Simulation summary

Calculations on ZnCuAgGeTe4 in I-4 with r2SCANh yield a computed minimum direct energy gap of 0.99 eV, a computed band gap in the presence of spin-orbit coupling of 0.81 eV, a density of 5.93 g/cm3 and an energy relative to competing phases of -2 meV atom⁻¹.